First-principles data

Compound & Symmetry & experimental value & Theory & Result \\
\hline
V$_5$Ga$_3$ & I4/mcm & - & PBE & V/N 14.0 Å^3/atom \\
Sc$_3$AsSe$_3$ & Pm$\bar{3}$m & - & HSE06 & calculated energy band gap 0.24 eV \\
CsCl-type CsF & - & CsF (rock salt, Fm-3m): band gap 9.8 eV (mostly low-temperature values) & HSE06 & calculated energy band gap 7.99 eV \\
KTlU2O6 & Fm-3m & - & r2SCAN & maximum local moment m$_{max}$ 0.92 μB; saturation magnetization 0.00 T; energy by which FM order is favored over the best competing order -15 meV per magnetic atom \\